Computed values

1. alpha-AlLiSi<sub>2</sub>O<sub>6</sub>, (001)-oriented surface, 9.8 Å thick: PBEsol calculated smallest direct gap 3.196 eV
2. Si<sub>2</sub>C (disilicon carbide) (No. 10), (110)-oriented surface, 7.7 Å thick: PBEsol E<sub>vac</sub> − E<sub>F</sub> 4.45 eV
3. Ga<sub>2</sub>Zn<sub>2</sub>Ca<sub>2</sub>Ba (No. 166), (11-20)-oriented surface, 11.4 Å thick: HSE06 density of states within about 0.2 eV of the Fermi energy 0.387 states/eV per atom
4. Sc<sub>4</sub>CN (No. 12), (010)-oriented surface, 9.7 Å thick: r2SCAN avg. NN distance r<sub>NN</sub> 2.149 angstrom, slab thickness between the outermost nuclei 8.212 angstrom, minimum interatomic distance 2.030 angstrom
5. BeZnHg3Te5 (Pm): HSE06 median optical transition energy E<sub>med</sub> 4.212 eV
6. SbSeS (Cm): HSE06+D3 E<sub>mix</sub> (ref. SbSe<sub>2</sub> and SbS<sub>2</sub>, both C2/m) 9.987 meV/atom
7. BiCu<sub>2</sub>YO<sub>2</sub>Se<sub>2</sub> (No. 99), La replacing Y, 1 in every 4 substituted: PET-OMat-S (machine-learned potential) ΔE<sub>sub</sub> -0.09 eV
8. CuNi<sub>3</sub>Ca<sub>2</sub>Si<sub>2</sub> (No. 156), (11-20)-oriented surface, 7.9 Å thick: PBEsol E<sub>vac</sub> − E<sub>F</sub> 4.00 eV
9. Nb<sub>2</sub>CaSrO<sub>6</sub> (No. 121): r²SCAN+SOC density of states within about 0.4 eV of the Fermi energy 0.287 states/eV per atom
10. HgMgS<sub>2</sub> (No. 33), (100)-oriented surface, 14.2 Å thick: HSE06 calculated smallest direct gap 2.541 eV
11. Ga<sub>3</sub>InAsSb<sub>3</sub> (No. 160), (11-20)-oriented surface, 4.3 Å thick: LDA VBM depth below vacuum 5.06 eV
12. SnGe11 (Pmm2), neutral Li interstitial, 24-atom cell, Ge-rich: TPSS (remark: doubtful: it includes the strain energy of another functional's geometry) ΔE<sub>f</sub> 0.21 eV